crystal, case, functional, remark, "⁶⁷Zn QCC magnitude (C_Q), avg. of 11 sites where the metal is Zn [MHz]", smallest absolute ⁶⁷Zn quadrupole coupling constant C_Q among 11 sites occupied by Zn [MHz], "unsigned ⁶⁷Zn QCC (C_Q), max. over 11 Zn sites [MHz]", SD (1σ) of abs(C_Q) for ⁶⁷Zn over 11 Zn sites [MHz]
amorphous In-Ga-Zn oxide (In:Ga:Zn = 1:1:2), metal with a share of the trapped electrons at interstitial H (charge -1; with two electrons trapped on metals), LAK on r2SCAN geometries, such values missed their lab check; a learned potential made the glass; some sites may ionize in a larger cell; most sites include a lasting rearrangement of the glass; most sites are probably less stable than at charge +1, 22.3, 12.4, 31.1, 6.5